DFT results

crystal  space group  theory  result
Sc2TeO6  P321  TASK  calculated Eg^dir − Eg (TASK) 0.11 eV
inverse trirutile WCr2O6  P4_2/mnm  Boltzmann equation in r2SCAN+U  relative coherence contribution to the lattice thermal conductivity at 300 K (r2SCAN+U) 1.36 %; r2SCAN+U average phonon linewidth-to-frequency ratio at 300 K 0.8 %